Simulation summary

r2SCAN on HSE06 geometries gives Si on Hf's site next to interstitial O in HfO2 in Pca21 (charge -1, spin 1/2, about C1 symmetry, nucleus: Hf with 8 O at 2.12 to 2.44 Å, 2.26 Å from the atom with the most spin) (remark: this charge is never the stable one; the electron may be partly the host's own; the isotropic part lacks core polarization) a ¹⁷⁷Hf Fermi contact hyperfine interaction of -16.0 MHz and a ¹⁷⁷Hf anisotropic hyperfine parameter b (A∥ = a + 2b) of -0.85 MHz.
PBEsol on HSE06 geometries gives a carbon–carbon defect pair (C_O–C_O) in HfZrO4 in Pc, #7 (polar orthorhombic phase, Hf and Zr in alternate (001) planes, charge -1, spin 1/2, on the O site with 2 Hf and 2 Zr at a mean 2.19 Å and the O site with 2 Hf and 2 Zr at a mean 2.19 Å, about C1 symmetry, nucleus: Hf with 6 O at 2.05 to 2.26 Å and 1 C at 2.33 Å, 3.57 Å from the atom with the most spin) (remark: hardly checked against measurements for such a metal; this charge is never the stable one; the orbital term is left out, and may be large; the isotropic part lacks core polarization) a ¹⁷⁷Hf Fermi contact hyperfine interaction of 66.7 MHz and a ¹⁷⁷Hf anisotropic hyperfine parameter b (A∥ = a + 2b) of 4.01 MHz.
hybrid DFT (HSE06) predicts that substitutional manganese on the hafnium site (Mn_Hf) in hafnon (HfSiO4) (charge 0, spin 3/2, about C2v symmetry, nucleus: Hf with 8 O at 2.09 to 2.27 Å, 3.47 Å from the atom with the most spin, mean of 2 alike) (remark: hardly checked against measurements for such a metal; the isotropic part lacks core polarization) has a ¹⁷⁷Hf Fermi contact hyperfine interaction of 2.42 MHz and a ¹⁷⁷Hf anisotropic hyperfine parameter b (A∥ = a + 2b) of 0.21 MHz.
hybrid DFT (HSE06) gives a hafnium–magnesium defect pair (Hf_Al–Mg_Al) in theta-Al2O3 (charge +1, spin 1/2, on the Al site with 6 O at a mean 1.93 Å and the Al site with 6 O at a mean 1.93 Å, about C1 symmetry, nucleus: Hf with 6 O at 1.96 to 2.16 Å, part of the defect, 4.69 Å from the atom with the most spin) (remark: HSE06, which gave the structure, may spread the hole too far; the isotropic part lacks core polarization) a ¹⁷⁷Hf Fermi contact hyperfine interaction of -0.14 MHz and a ¹⁷⁷Hf anisotropic hyperfine parameter b (A∥ = a + 2b) of 0.03 MHz.